HSE06 ΔSCF on r2SCAN+rVV10 geometries run on α-cristobalite SiO2(101) with 4.9 single silanols per nm², C atom (in C7H20HfN3; bonded to 3 H and C; one of 2 alike) of the adsorbed product of the step O-Hf(NEtMe)3* + MeNH2 → O-Hf(NHMe)(NEtMe)2* + HNEtMe (earlier: Hf(NEtMe)4 binds at O-H and loses NEtMe as HNEtMe), coverage 0.61 per nm² (remark: its lab check passed, but had no case like this; the product may have lower forms) finished: core-level C 1s binding energy (from the vacuum level of the adsorbate-free surface, calibrated to one measured line) = 289.76 eV